{"compound": "Mg4ZnSe5", "space_group": "R3m", "method": "r2SCAN+rVV10", "E_b (hydrogenic donor) [meV]": 59.4, "effective donor Bohr radius a_D [Å]": 16.8, "static dielectric constant for point-charge screening": 7.2}
{"compound": "Tl2SiSe3", "space_group": "P-1", "method": "r2SCAN+rVV10", "E_b (hydrogenic donor) [meV]": 25.0, "effective donor Bohr radius a_D [Å]": 15.4, "static dielectric constant for point-charge screening": 19.1}
{"compound": "trigonal Cd2SeS", "space_group": "P3m1, #156", "method": "r²SCAN", "E_b (hydrogenic donor) [meV]": 21.1, "effective donor Bohr radius a_D [Å]": 36.2, "static dielectric constant for point-charge screening": 9.4}
{"compound": "triclinic Ag2HgSiSe3S", "space_group": "P1, #1", "method": "r²SCAN", "E_b (hydrogenic donor) [meV]": 13.9, "effective donor Bohr radius a_D [Å]": 38.7, "static dielectric constant for point-charge screening": 13.4}
{"compound": "orthorhombic Cd5Te4S", "space_group": "Imm2, #44", "method": "r2SCAN+rVV10", "E_b (hydrogenic donor) [meV]": 12.9, "effective donor Bohr radius a_D [Å]": 53.3, "static dielectric constant for point-charge screening": 10.5}
{"compound": "orthorhombic Li2GeO3 (lithium metagermanate)", "space_group": "Cmc2_1, #36", "method": "r²SCAN", "E_b (hydrogenic donor) [meV]": 242.4, "effective donor Bohr radius a_D [Å]": 4.8, "static dielectric constant for point-charge screening": 6.4}
{"compound": "Hg3In2Se6", "space_group": "R3", "method": "r2SCAN+rVV10", "E_b (hydrogenic donor) [meV]": 3.7, "effective donor Bohr radius a_D [Å]": 114.8, "static dielectric constant for point-charge screening": 17.0}
{"compound": "rhombohedral Ba3SrSnO6", "space_group": "R-3c, #167", "method": "r²SCAN", "E_b (hydrogenic donor) [meV]": 27.9, "effective donor Bohr radius a_D [Å]": 15.3, "static dielectric constant for point-charge screening": 16.6}
{"compound": "Mg2ZnS3", "space_group": "Cc", "method": "r²SCAN", "E_b (hydrogenic donor) [meV]": 81.7, "effective donor Bohr radius a_D [Å]": 12.7, "static dielectric constant for point-charge screening": 7.0}
{"compound": "orthorhombic Na2CuP", "space_group": "Cmcm, #63", "method": "r²SCAN", "E_b (hydrogenic donor) [meV]": 30.3, "effective donor Bohr radius a_D [Å]": 16.7, "static dielectric constant for point-charge screening": 14.0}
{"compound": "Cd2In2O5", "space_group": "Ima2", "method": "r²SCAN", "E_b (hydrogenic donor) [meV]": 14.2, "effective donor Bohr radius a_D [Å]": 37.2, "static dielectric constant for point-charge screening": 13.6}
{"compound": "ZnSe (zinc selenide)", "method": "r²SCAN", "E_b (hydrogenic donor) [meV]": 20.3, "effective donor Bohr radius a_D [Å]": 37.5, "static dielectric constant for point-charge screening": 9.5}
{"compound": "hexagonal perovskite Ba5Ta4O15", "method": "LDA", "E_b (hydrogenic donor) [meV]": 37.1, "effective donor Bohr radius a_D [Å]": 5.89, "static dielectric constant for point-charge screening": 32.8}
{"compound": "cubic BaSrAlTaO6", "space_group": "F-43m, #216", "method": "r²SCAN", "E_b (hydrogenic donor) [meV]": 55.6, "effective donor Bohr radius a_D [Å]": 5.18, "static dielectric constant for point-charge screening": 24.1}
{"compound": "tetragonal Be2SnGeP4", "space_group": "I-4, #82", "method": "r²SCAN", "E_b (hydrogenic donor) [meV]": 42.0, "effective donor Bohr radius a_D [Å]": 14.9, "static dielectric constant for point-charge screening": 11.3}
{"compound": "tetragonal Zn2SnSiP4", "space_group": "I-4, #82", "method": "r²SCAN", "E_b (hydrogenic donor) [meV]": 41.2, "effective donor Bohr radius a_D [Å]": 14.4, "static dielectric constant for point-charge screening": 12.1}
{"compound": "SrLaCuS3", "space_group": "Pnma", "method": "r²SCAN", "E_b (hydrogenic donor) [meV]": 103.3, "effective donor Bohr radius a_D [Å]": 4.6, "static dielectric constant for point-charge screening": 15.6}
{"compound": "rhombohedral Cd4ZnSe5", "space_group": "R3m, #160", "method": "r2SCAN+rVV10", "E_b (hydrogenic donor) [meV]": 14.0, "effective donor Bohr radius a_D [Å]": 51.5, "static dielectric constant for point-charge screening": 10.0}
{"compound": "tetragonal CdZn3Se4", "space_group": "I-42m, #121", "method": "r2SCAN+rVV10", "E_b (hydrogenic donor) [meV]": 18.5, "effective donor Bohr radius a_D [Å]": 40.7, "static dielectric constant for point-charge screening": 9.5}
{"compound": "monoclinic K3AlO3", "space_group": "C2/m, #12", "method": "r²SCAN", "E_b (hydrogenic donor) [meV]": 177.0, "effective donor Bohr radius a_D [Å]": 5.9, "static dielectric constant for point-charge screening": 7.8}
{"compound": "ZnBe2Se3", "space_group": "Cc", "method": "r2SCAN+rVV10", "E_b (hydrogenic donor) [meV]": 86.9, "effective donor Bohr radius a_D [Å]": 10.0, "static dielectric constant for point-charge screening": 8.2}
{"compound": "InAl2N3", "space_group": "P63mc", "method": "r²SCAN", "E_b (hydrogenic donor) [meV]": 40.9, "effective donor Bohr radius a_D [Å]": 18.5, "static dielectric constant for point-charge screening": 9.5}
{"compound": "rhombohedral CaSb2Te4", "space_group": "R-3m, #166", "method": "r2SCAN+rVV10", "E_b (hydrogenic donor) [meV]": 1.4, "effective donor Bohr radius a_D [Å]": 114.4, "static dielectric constant for point-charge screening": 46.2}
{"compound": "olivine-type Mg2SiSe4", "method": "r2SCAN+rVV10", "E_b (hydrogenic donor) [meV]": 83.0, "effective donor Bohr radius a_D [Å]": 8.7, "static dielectric constant for point-charge screening": 9.8}